Crystal, System, Functional, Gallium 4s content of the orbital containing the added electron in the fragmented negative ion [%], Chlorine 3p content of the orbital containing the added electron in the fragmented negative ion [%], Gallium 4p content of the orbital containing the added electron in the fragmented negative ion [%], Excess-electron MO character beyond the occupied free-atom AO shells in the dissociated anion [%], √⟨r²⟩ for the orbital holding the added electron in the fragmented anion [angstrom]
gaseous GaCl3(thf), name: trichloro(tetrahydrofuran)gallium, ωB97M-V//ωB97X-D3(BJ), 36, 34, 24, 6, 2.0